## BBa2Pd6Sn (#166)
DFT (r2SCAN) results
absolute value of the nuclear quadrupole coupling constant of boron: 0.204 MHz
highest-frequency B NQR line: 0.102 MHz

## Bi2TeO6 (P21/c)
r²SCAN shifted to the HSE06 gap+SOC results
absorption threshold for vertical transitions at α = 1 μm⁻¹: 4.62 eV
calculated energy difference ΔE (absorption onset minus band gap): 0.11 eV
absorption threshold for vertical transitions at α = 10 μm⁻¹: 4.68 eV
direct absorption coefficient at 589 nm: 0.00 per μm
theoretical maximum power conversion efficiency of a 0.5 μm thick solar cell from direct absorption: 0.0 %

## InLa2Rh4Sn3 (#115)
DFT (r2SCAN) results
La 5d projected DOS at the Fermi level (states/eV per La atom): 0.89
La 4f projected DOS at the Fermi level (states/eV per La atom): 0.094
Rh 4d projected DOS at the Fermi level (states/eV per Rh atom): 0.57
In 5s projected DOS at the Fermi level (states/eV per In atom): 0.047
In 5p projected DOS at the Fermi level (states/eV per In atom): 0.56
Sn 5s projected DOS at the Fermi level (states/eV per Sn atom): 0.044

## Au2Cu4Y3 (#12)
DFT (r2SCAN) results
color coordinate L*: 86
CIE 1976 a* coordinate: 0.00
color parameter b*: 27
CIELAB chroma C*: 27

## β-Ag2Te (#14)
DFT (r2SCAN) results
imaginary dielectric function ε_2 (interband only) at 0.5 eV: 3.6
imaginary dielectric function ε_2 (interband only) at 0.75 eV: 3.4
imaginary dielectric function ε_2 (interband only) at 1 eV: 3.5
imaginary dielectric function ε_2 (interband only) at 1.25 eV: 4.8
imaginary dielectric function ε_2 (interband only) at 1.5 eV: 7.3
imaginary dielectric function ε_2 (interband only) at 2 eV: 12

## Ba3Pd4Ge4 (Immm)
DFT (r2SCAN) results
Ba 5d projected DOS at the Fermi level (states/eV per Ba atom): 0.43
Pd 4d projected DOS at the Fermi level (states/eV per Pd atom): 0.26
Ge 4s projected DOS at the Fermi level (states/eV per Ge atom): 0.029
Ge 4p projected DOS at the Fermi level (states/eV per Ge atom): 0.68

## Mo2Nb3 (#139)
DFT (r2SCAN) results
reflectivity at 450 nm: 60 %
reflectivity at 550 nm: 60 %
reflectivity at 633 nm: 61 %
reflectivity at 650 nm: 61 %

## Ni2PuSi2 (#139)
DFT (r2SCAN) results
3p-projected electron count per Si site in the occupied bands: 2.8
silicon 3p band centre (filled states only, Fermi level at zero): -3.51 eV

## Gd3BiO3 (C2/m)
DFT (r2SCAN) results
hole effective mass along the b axis: 0.12 mₑ
hole effective mass at 24° from the c* axis: 3.2 mₑ
hole eff. mass (24° from a): 8.8 mₑ

## Al7Ca3Pt4 (#12)
DFT (r2SCAN) results
Ca 3d projected DOS at the Fermi level (states/eV per Ca atom): 0.30
Pt 5d projected DOS at the Fermi level (states/eV per Pt atom): 0.19
Al 3p projected DOS at the Fermi level (states/eV per Al atom): 0.36

## C12H15N7O2 (#11)
r²SCAN+rVV10 results
n-type DOS effective mass: 9.2 mₑ
effective density of states at the conduction band edge at 300 K: 6.9e+20 cm⁻³
energy difference between the first and second conduction bands: 0.00 eV
hole effective mass m_h*: 6.0 mₑ
DOS effective mass m*_DOS (holes): 5.5 mₑ
effective DOS N_v (T = 300 K): 3.3e+20 cm⁻³

## CaF5Hg (#15)
DFT (r2SCAN) results
n-type DOS effective mass: 8.2 mₑ
effective density of states at the conduction band edge at 300 K: 5.9e+20 cm⁻³
E(next same-spin CB) − E(lowest CB): 0.00 eV
hole effective mass m_h*: 3.6 mₑ
DOS effective mass m*_DOS (holes): 7.6 mₑ
effective DOS N_v (T = 300 K): 5.2e+20 cm⁻³

## Ba4SrPt (Cmcm)
DFT (r2SCAN) results
remark: elastically unstable
density: 4.20 g cm⁻³

## CuPd8Zn2 (#12)
DFT (r2SCAN) results
mean Pd Bader volume: 15.6 Å^3
mean Cu Bader volume: 11.5 Å^3
mean Zn Bader volume: 10.9 Å^3

## Ba2OSnSr (#74)
r²SCAN+rVV10 results
⟨q_Bader⟩(Ba): 1.20 e
⟨q_Bader⟩(Sr): 1.35 e
⟨q_Bader⟩(Sn): -2.24 e
⟨q_Bader⟩(O): -1.51 e

## AgNpO6Ti (#163)
DFT (r2SCAN) results
shortest Ti–O distance: 1.96 Å
shortest Np–O distance: 2.02 Å
shortest Ag–O distance: 2.42 Å